DFT results

Formula & Case & Method & Remark & Result \\
\hline
O vacancy near the amorphous SiO$_{2}$/amorphous InGaZnO$_{4}$ interface & 0.3 Å from interface 1 in a-SiO$_{2}$, coordinated by 1 In, 1 Si and 1 Zn & TASK & one site in one model; a metastable level in HSE06; the same calculation in HSE06 missed its lab check & ε(+1/0) − E$_{VBM}$, a-InGaZnO$_{4}$ 1.57 eV \\
N substituting for O near the a-Al$_{2}$O$_{3}$/a-InGaZnO$_{4}$ interface & 6.5 Å deep in a-InGaZnO$_{4}$, measured from interface 1 & TASK & one site in one model; a metastable level in HSE06; the glass itself may hold the carrier; the same calculation in HSE06 missed its lab check & ε(0/-1) − E$_{VBM}$, a-InGaZnO$_{4}$ 0.55 eV \\